Simulation summary

We ran DFT-HSE06 on interstitial Rh in diamond cubic Si (Fd-3m) (charge +1, spin 1, about Td symmetry, nucleus: Si with 4 Si at 2.33 to 2.40 Å and 1 Rh at 2.48 Å, 2.48 Å from the atom with the most spin, mean of 4 alike) and found that its net spin on the atom (in its Voronoi cell) is 0.105 electrons, its net s spin on the atom (in its PAW sphere) is 0.003 electrons, its net p spin on the atom (in its PAW sphere) is 0.050 electrons and its net d spin on the atom (in its PAW sphere) is -0.002 electrons.
When aqueous-phase scission by HF of the In–O linkage in the [In(OH)3–OSi(OH)3]⁻ cluster representing a silicate of indium (+3 explicit H₂O, c(etchant) = 1 mol/L, metal first coordinates the entering group, alternative to the most favorable path found) is calculated with PBE0-D3(BJ)/SMD//B3LYP-D4 (remark: this method missed its lab check; the metal has fewer neighbors than in many solids, so may react far more easily than its film; the metal may hold too few waters; ωB97M-V's barriers on metals are below measured ones; forms with a further bridge, which can be much lower, were left out), the Gibbs energy barrier at 25 °C (largest rise from the reactants or any minimum reached first) is 31.2 kJ/mol.
When the gas-phase ligand exchange Ti(CH3)CpCl2 + Al(CH3)3 → Ti(CH3)2CpCl + Al(CH3)2Cl is calculated with ωB97X-D3(BJ), the transition-state entropy at 298 K and 1 bar (relative to the separated reactants, singlet path, step 2 of 2) is -196.3 J/(mol K) and the zero-point contribution to the transition-state enthalpy (relative to the separated reactants, singlet path, step 2 of 2) is 5.7 kJ/mol.
When a Ga atom (with a share of the trapped electrons; neighbours O at 1.87, 1.92 and 1.93 Å; nearest metal Ga at 2.52 Å; 1.55 Å from the defect) at an O vacancy (charge 0; the missing O was bonded to 2 Ga and 1 Zn; nearest metals Ga at 1.5 Å, Ga at 1.6 Å, Zn at 2.4 Å, Zn at 3.1 Å and Ga at 3.2 Å) in amorphous Ga-Zn oxide (Ga:Zn = 2:1) is calculated with DFT-r2SCAN (remark: such values missed their lab check; a learned potential made the glass), the quadrupole coupling C_Q of ⁷¹Ga is -17.5 MHz and the field-gradient asymmetry η is 0.79.
When Al(CH3)2* on Al/Cu-terminated η2-CuAl(001), Miller indices in the b < c < a setting is calculated with rev-vdW-DF2 (remark: this method missed its lab check), the formation energy (against Al(s), CH4(g) and H2(g)) is 0.48 eV.
When the band of the bend of OH bonded to two Hf (the higher in wavenumber of 2 such; 2 modes per cell) at the reacting site before the step O-H* + Si2Cl6 → O-Si(SiCl3)Cl2* + HCl (SiCl3 = trichlorosilyl) on hydroxylated m-HfO2(-111) surface (OH coverage: 2.3 nm⁻² terminal, 2.3 nm⁻² bridging) (cell area 1.3 nm²) is calculated with rev-vdW-DF2 (remark: such values missed their lab check in r2SCAN+rVV10), the harmonic wavenumber (intensity-weighted mean) is 1075 cm-1.
We ran r2SCAN molecular dynamics on the recoil ejection of AlCl from the surface of α-Al2O3(0001) originally bare, then O → 2 Cl substitution at 5.1 per nm² (kick along the outward normal to the group fragment of 1 Al and 1 Cl as a whole with ligands that it shared with its neighbours, which has 2 Al-O, 2 Al-Cl and 1 Cl-Al bonds to the surface and whose Al lies 4.32 Å below the highest atom, 1.37 nm² cell at 0 K, one trajectory after a recoil of 9.972 eV, the departing fragment being the kicked atoms with any ligands that hung on them, less any that have broken away) (remark: may be off, as the trajectory didn't conserve energy well) and found that its greatest force pulling the departing fragment back is 6.71 eV/Å and its rise of the departing fragment at the greatest force is 4.49 Å.
When gas-phase HI activation by Ru(CH2CHCH2)2 through oxidative addition to yield RuH(CH2CHCH2)2I is calculated with collision theory for hard spheres 5 Å across (remark: not checked against measurements; no saddle was found, and the real rate may be far lower; may be far slower at low pressure), the log10 of an upper bound on the rate constant in cm³ molecule⁻¹ s⁻¹ (100 °C, high-pressure limit) is -9.6, the log10 of an upper bound on the rate constant in cm³ molecule⁻¹ s⁻¹ (200 °C, high-pressure limit) is -9.5, the log10 of an upper bound on the rate constant in cm³ molecule⁻¹ s⁻¹ (300 °C, high-pressure limit) is -9.5 and the log10 of an upper bound on the rate constant in cm³ molecule⁻¹ s⁻¹ (400 °C, high-pressure limit) is -9.5.
When Nb on Si's site in Ti3SiC2 (P63/mmc) is calculated with RPBE on r2SCAN geometries (remark: not checked against measurements), the solution energy (against bulk Nb and bulk Si) is 1.56 eV.
We ran rev-vdW-DF2 on SiH3Cl* → SiH2Cl* + H* on Cl-precovered Ni/Si-terminated NiSi(111) (6.9 Cl/nm²) (surface cell area 1.16 nm²) (remark: this method missed its lab check on clean surfaces' barriers; the layer rearranges into a higher form than its reference, and a lower one may exist) and found that its reverse activation barrier from the separately adsorbed products is 0.63 eV.
When ruthenium incorporated on the silicon sublattice in 4H-SiC (polytype: 4H, site: Si (hexagonal), charge: +1, unpaired electrons: 1, defect conc.: 1E20/cm³, free-carrier scattering: not included) is calculated with PBEsol (partly with r2SCAN force constants) + T-matrix and Boltzmann transport (remark: the same calculation in r2SCAN missed its lab check on dopants that give free carriers; the defect's scattering is probably a little low; leaves out scattering by the defect's spin or reorientation; rough, as its electronic state depends on the k-points; the force constants are rough; sensitive to a small gap between the defect's levels), the mean phonon-defect scattering rate (2 THz) is 1.1 ns⁻¹, the mean phonon-defect scattering rate (3 THz) is 14 ns⁻¹, the mean phonon-defect scattering rate (4 THz) is 400 ns⁻¹, the mean phonon-defect scattering rate (6 THz) is 120 ns⁻¹, the mean phonon-defect scattering rate (8 THz) is 82 ns⁻¹ and the mean phonon-defect scattering rate (12 THz) is 93 ns⁻¹.
We ran LAK with a full core hole on r2SCAN geometries on an O atom (neighbours Zn at 2.02 Å (which has 4 O), Zn at 2.06 Å (4 O), Zn at 2.07 Å (4 O), Zn at 2.11 Å (4 O), Zn at 2.16 Å (5 O)) in indium zinc oxide (amorphous, 1 In per 5 Zn) (pristine, quenched model 5, 1 eV broadening, energies calibrated against the measured ZnO peak) (remark: such values missed their lab check; a learned potential made the glass) and found that its onset of the O K-edge absorption (where the cross-section reaches 0.25 Mb) is 532.29 eV, its centroid of the O K-edge absorption (over 528 to 548 eV) is 538.24 eV, its peak energy of the O K-edge absorption (1st of 2 peaks) is 534.7 eV and its peak energy of the O K-edge absorption (2nd of 2 peaks) is 544.9 eV.
When the reaction Co(cyclo[C(CHCH3)CHCHCHCH])(EtCp)* → Co(EtCp)* + cyclo[C(CHCH3)CHCHCHCH]* on Co(0001) is calculated with harmonic transition-state theory on RPBE//rev-vdW-DF2 (remark: an adsorbate's ring lies on the surface, and has nearly left its metal), the log10 of the forward rate constant in s⁻¹ (200 °C) is 1.6, the log10 of the forward rate constant in s⁻¹ (300 °C) is 3.6 and the log10 of the forward rate constant in s⁻¹ (400 °C) is 5.0.
We ran DFT-r2SCAN on an interstitial oxygen atom neighboring boron incorporated on the germanium sublattice in zinc-blende SiGe (an ordered alloy, charge -1, Cs symmetry, local vibrational mode: the 5th highest of 11, mostly of atoms other than the defect's O and B) and found that its isotope shift of the harmonic wavenumber (¹⁸O in place of ¹⁶O at the defect's O) is -0.5 cm-1.
We ran CCSD(T)//ωB97X-D3(BJ) on the gas-phase dissociative electron attachment e⁻ + CrO2H(NMe2) → CrO2H + NMe2⁻ (remark: not checked against measurements; some of this molecule's thresholds have a large triples correction) and found that its thermochemical threshold energy at 0 K is 3.29 eV.
We ran DFT-HSE06 on a Si vacancy near the interface of Al2O3 on Si(001) (4.6 Å into the Si from interface 2, the lower (001) face of Si against Al2O3, at a site bonded to 4 Si) (remark: one site in one model; a nearby site is lower; a lower state of another sort isn't counted; not converged with the cell's size; this method missed its lab check) and found that its transition level above valence band of Si (-1/-2) is 0.86 eV, its transition level below conduction band of Si (-1/-2) is 0.27 eV, its transition level above valence band of amorphous Al2O3 (-1/-2) is 4.27 eV and its transition level below conduction band of amorphous Al2O3 (-1/-2) is 1.17 eV.